HSE gives Ba2SrY3Ag3In3 (Imm2, No. 44) a theoretical energy band gap of 0.00 eV.

WC predicts that HgCdSeTe (P3m1) (-1.2% uniaxial strain along [1-100]) has a theoretical energy band gap of 0.00 eV.

LDA gives SrMg6As2 (P4/mmm, No. 123) (pressurized to 3 GPa) a theoretical energy band gap of 0.00 eV.

PBEsol+D3 predicts that ZnBi2 (P-3m1, No. 164) has a theoretical energy band gap of 0.00 eV.

r²SCAN gives W2Ru5Cu (Amm2, No. 38) a theoretical energy band gap of 0.00 eV.

evGW0@r2SCAN predicts that coesite (silicon dioxide) (under biaxial strain of -2% in the (100) plane) has a theoretical energy band gap of 9.34 eV. Experiment gives unstrained SiO2 (amorphous, fused silica) a band gap of 9.0 eV (298 K).

revTPSS gives Cd2Be3O5 (I-4m2, No. 119) a theoretical energy band gap of 1.28 eV.

HSE predicts that Sc5HfN6 (C2/m, No. 12) (under uniaxial strain of -1.5% in the [100] direction) has a theoretical energy band gap of 0.00 eV.

revPBE0 predicts that chalcopyrite ZnSiP2 (I-42d) (-2.4% biaxial strain in the (110) plane) has a theoretical energy band gap of 2.38 eV. Experiment gives unstrained ZnSiP2 (chalcopyrite, I-42d) a band gap of 2.1 eV.

evGW0@r2SCAN gives indium(III) oxide (Cmc21, No. 36) (under biaxial strain of -3% in the (001) plane) a theoretical energy band gap of 3.01 eV. Experimentally, unstrained In2O3 (cubic, Ia-3) has a band gap of 2.8 eV (direct).

r²SCAN predicts that Rh3Al3Si (R-3m, No. 166) has a theoretical energy band gap of 0.00 eV.

r²SCAN predicts that L12 TiPd3 (under biaxial strain of -1% in the (111) plane) has a theoretical energy band gap of 0.00 eV.

LDA predicts that rutile stannic oxide has a theoretical energy band gap of 0.99 eV. Measurements on it find a band gap of 3.7 eV (rutile).

r2SCAN+rVV10 gives NbPt2Se4Te2 (Cm, No. 8) a theoretical energy band gap of 0.00 eV.

PBEsol+DMFT predicts that NiSiP2 (R3m, No. 160) has a theoretical energy band gap of 0.00 eV.

evGW@r2SCAN predicts that ordered AgAl0.5In0.5STe (C2, No. 5) has a theoretical energy band gap of 1.81 eV.